With TASK, we obtain for a near-interfacial O_i defect in the SiO$_{2}$-on-Si(001) structure (model #2) (1.5 Å into the Si from interface 1, bonded to 2 Si at charge 0) (remark: one site in one model; shallow levels aren't counted) a thermodynamically stable charge state across the entire band gap of Si of 0.00 e.